We ran LDA on KLiMg2Bi2 (P4mm) and found that its mean electron mass is 0.06 m_e.

When Ni2Ge (P63/mmc) (+1% biaxial strain in the (11-20) plane) is calculated with LDA, the volume is 11.3 Å³/atom.

When Pt3Cu2 intermetallic (R-3m) (at a pressure of 8 GPa) is calculated with EAM (force field) (remark: without LO-TO splitting), the top optical phonon is 254 cm-1.

When ZrTi2N (zirconium titanium nitride) (Cmmm) is calculated with SevenNet-l3i5 (machine-learned potential), the volume is 15.3 Å³/atom.

We ran HISS on Tl4Au4Se2TeS (Imm2) and found that its computed smallest direct gap is 1.154 eV and its hole mass (harmonic mean over directions) is 0.471 m_e.

When InGa2P2As (P1) is calculated with GGA-PBEsol, the energy of formation is -0.30 eV/atom.

When Zr2PtH2 (zirconium platinum hydride) (I4/mmm) is calculated with HSE, the volume is 12.9 Å³/atom.

When RuPtGaGe (F-43m) is calculated with GGA-PBEsol, the energy of formation is -0.24 eV/atom.

When AlZn3 intermetallic (R-3m) (-3% (0001) biaxial strain) is calculated with r²SCAN (remark: doubtful: the k-mesh, or the interpolation on it, may be too coarse), the energy relative to the unstrained cell is 3.146 meV/atom and the mean in-plane stress, positive in tension is -0.540 GPa.

When NbAl3 (Pm-3m) is calculated with PBEsol+DMFT, the computed band gap is 0.00 eV. Measurements on NbAl3 (phase not stated) find a band gap of 0 eV (metallic, no gap).

We ran MACE-MPA-0 (machine-learned potential) on Ti2Pt2Pd2InAl (P-4m2) (remark: doubtful: it relaxed to a cell whose proportions differ from the given one's by over 8%) and found that its shear modulus (Hill average) is 41.89 GPa, its Young's modulus (Hill average) is 115.0 GPa, its elastic constant C11 is 208.2 GPa, its elastic constant C12 is 88.69 GPa, its elastic constant C13 is 146.2 GPa and its elastic constant C33 is 192.0 GPa.

We ran rVV10 on La2In2Se5S (Cm) (remark: without LO-TO splitting) and found that its top optical phonon is 238 cm-1.

We ran SevenNet-l3i5 (machine-learned potential) on ScHfB4 (scandium hafnium boride) (Immm) and found that its energy of formation is -0.97 eV/atom.

When NiAuBi2 intermetallic (P-3m1) is calculated with GGA-PBEsol (remark: doubtful: differences from other cells or methods may come from unequal k-meshes, smearings or other settings), the elastic constant C44 is 34.05 GPa.

When Hg2InAlI4 (mercury indium aluminum iodide) (P1) (+0.75% (001) biaxial strain) is calculated with r²SCAN, the volume is 40.9 Å³/atom.

We ran MACE-MPA-0 (machine-learned potential) on RbKMg2Sb2 (P4mm) and found that its shear modulus (Hill average) is 13.16 GPa, its Young's modulus (Hill average) is 32.90 GPa, its elastic constant C11 is 47.69 GPa, its elastic constant C12 is 9.66 GPa, its elastic constant C13 is 13.47 GPa and its elastic constant C33 is 31.10 GPa.

When SrSnH6 (strontium tin hydride) (Fm-3m) is calculated with DD-RSH-CAM, the computed band gap is 4.20 eV.

We ran HSE on RbKSb2S4 (C2) ((001) in-plane biaxial strain of +1.6%, no out-of-plane cell relaxation) and found that its computed band gap is 2.51 eV.

When Na2AlGaS4 (sodium aluminum gallium sulfide) (I-42m) is calculated with GGA-PBEsol, the computed smallest direct gap is 3.123 eV.

When Ga2AlNP2 (Imm2) ((001) in-plane biaxial strain of -3%, no out-of-plane cell relaxation) is calculated with r²SCAN, the energy relative to the unstrained cell is 26.73 meV/atom and the mean in-plane stress, positive in tension is -9.076 GPa.

We ran GGA-PBEsol on Cu3Te2 (copper telluride) (R32) (fixed Pd3Te2 cell) and found that its density of states within about 0.2 eV of the Fermi level is 0.775 states/eV per atom, its Drude plasma energy (mean over directions) is 3.136 eV, its Drude plasma energy (in the basal plane) is 2.713 eV, its Drude plasma energy (along c) is 3.845 eV, its resistivity times mean free path, ρλ (mean over directions) is 15.11 10⁻¹⁶ Ω m² and its resistivity times mean free path, ρλ (in the basal plane) is 17.40 10⁻¹⁶ Ω m².

We ran r²SCAN on Ti2FeIr2PdAl2 (P-4m2) (+2% (001) biaxial strain) and found that its lowest optical phonon at the zone centre (negative if imaginary) is 111.9 cm⁻¹.

We ran HSE on CaMgGe (P4/nmm) (remark: doubtful) and found that its hole mass (harmonic mean over directions) is 0.219 m_e.

When Hf4Ni4AlGaSb2 (I-4) is calculated with HSE, the energy of formation is -0.75 eV/atom.

When CaLaFe2C2 (calcium lanthanum iron carbide) (Imma) is calculated with LDA, the energy of formation is -0.17 eV/atom.

We ran r²SCAN on VNi (P21/m) (-1.6% uniaxial strain along [010]) and found that its density of states within about 0.2 eV of the Fermi level is 1.167 states/eV per atom, its mean Fermi velocity is 2.588 10⁵ m/s, its energy relative to the unstrained cell is 2.972 meV/atom and its uniaxial stress, positive in tension is -5.086 GPa.

We ran GGA-PBEsol on Ti3VRh2Pt2 (Fmmm) (remark: not the ground state; doubtful) and found that its density of states within about 0.4 eV of the Fermi level is 1.076 states/eV per atom, its shear modulus (Hill average) is 88.29 GPa, its Young's modulus (Hill average) is 234.2 GPa, its highest zone-centre vibration of the computed cell is 308.9 cm⁻¹, its energy of mixing from V2RhPt and Ti2RhPt in the P4/mmm structure is 16.71 meV/atom and its Poisson's ratio (Hill average) is 0.327.

When WN (tungsten nitride) (P63mc) is calculated with rVV10 (remark: doubtful: it includes the strain energy of another functional's geometry), the energy of formation is -0.19 eV/atom. Measurements on WN (phase not stated) find a formation enthalpy of -0.124 eV/atom.

When Sc4PtIr3 intermetallic (I4/mmm) is calculated with HSE, the density of states within about 0.2 eV of the Fermi level is 0.275 states/eV per atom.

We ran HSE on Cu2GaAlO4 (P-6m2) and found that its computed smallest direct gap is 3.861 eV.

We ran HSE on Rb2NaInF6 (I4/m) and found that its energy of formation is -2.86 eV/atom.

When VRuIr2O8 (vanadium ruthenium iridium oxide) (Immm) is calculated with HSE12s (remark: doubtful), the net moment is 0.08 μB/atom.